Calculated properties

| Crystal | System | Theory | Remark | Isotropic ¹⁷O hyperfine constant a_iso [MHz] | Principal ¹⁷O hyperfine coupling constant of smallest magnitude [MHz] | ¹⁷O hyperfine principal value (intermediate in magnitude) [MHz] | ¹⁷O hyperfine coupling Azz (largest-magnitude principal value) [MHz] |
|---|---|---|---|---|---|---|---|
| a-InGaZnO4 model prepared by cooling at 3 K/ps | O atom (neighbours Zn at 1.91 Å (which has 4 O), Zn at 1.93 Å (4 O), In at 2.12 Å (5 O); H at 2.28 Å; 2.28 Å from the defect) at interstitial H (charge 0; as H on metal; nearest metals Zn at 1.7 Å, In at 2.4 Å, Ga at 2.5 Å, Ga at 2.6 Å and In at 3.0 Å) | HSE06 on r2SCAN geometries | a learned potential made the glass; this form is never the stable one in HSE06 | -37.0 | -4.0 | -4.0 | -102 |